Simulation summary

- a free-standing (-111) film of 6 cation layers cut from monoclinic (P21/c) ZrO2, bare, doped with 2 Sc for Zr and 1 O vacancy per 44 Å² cell, dopants in the second cation layer: one-shot HSE06 on r²SCAN+rVV10 orbitals and geometries (remark: the same calculation in r2SCAN+rVV10 missed its lab check; includes a move of the O vacancy to the surface) E_seg relative to the middle of the film (negative means favorable) -0.291 eV per Sc